Computed values

* Mo3ZrS8 (space group Pmm2), -1.2% biaxial strain in the (010) plane: PBE+D3(BJ) E_strain 4.308 meV per atom, average in-plane normal stress (+ tensile, − compressive) -3.048 GPa
* VTiNbO6 (space group Cm), +1.5% biaxial strain in the (001) plane: MACE-MPA-0 (machine-learned potential) E_strain 3.786 meV per atom, average in-plane normal stress (+ tensile, − compressive) 3.346 GPa
* ZnCo3F8 (space group P2/m), -1.5% uniaxial strain along [010]: PET-OMat-S (machine-learned potential) E_strain 0.971 meV per atom, tension-positive uniaxial stress -1.691 GPa
* TiZrBa2O6 (space group P4/mmm), +1% biaxial strain in the (100) plane: DFT (PBEsol) E_strain 2.765 meV per atom, average in-plane normal stress (+ tensile, − compressive) 3.325 GPa
* BiSbSe3 (space group Cc), -1% biaxial strain in the (100) plane: PET-OMAD-S (machine-learned potential) (remark: doubtful: it relaxed to a cell whose proportions differ from the given one's by over 8%) E_strain 0.978 meV per atom, average in-plane normal stress (+ tensile, − compressive) -0.602 GPa
* CuCo (space group P-6m2), -2.4% biaxial strain in the (11-20) plane, other dimensions held: DFT (PBEsol) (remark: doubtful) E_strain 18.07 meV per atom
* Lu4AlNbO10 (space group Cc), +4.5% biaxial strain in the (001) plane: MACE-MPA-0 (machine-learned potential) E_strain 28.67 meV per atom, average in-plane normal stress (+ tensile, − compressive) 5.730 GPa
* ordered W0.375Mo0.625N (space group Cm), +0.5% uniaxial strain along [001]: PET-OMat-S (machine-learned potential) E_strain 0.309 meV per atom, tension-positive uniaxial stress 2.687 GPa
* TiVC2 (space group R-3m), -1% biaxial strain in the (11-20) plane: GFN1-xTB (tight binding) E_strain 2.412 meV per atom, average in-plane normal stress (+ tensile, − compressive) -4.388 GPa
* MgCaF4 (space group P4/mmm), +2% biaxial strain in the (100) plane: PET-OMat-S (machine-learned potential) E_strain 4.311 meV per atom, average in-plane normal stress (+ tensile, − compressive) 2.744 GPa
* chalcopyrite MgSiN2, -1.6% uniaxial strain along [001]: HSE06 hybrid DFT (remark: doubtful: it includes the strain energy of another functional's geometry) E_strain -0.343 meV per atom
* ordered Cd0.25Zn0.75Te (space group P3m1), +0.5% uniaxial strain along [0001]: Stillinger-Weber (force field) E_strain 0.135 meV per atom, tension-positive uniaxial stress 0.295 GPa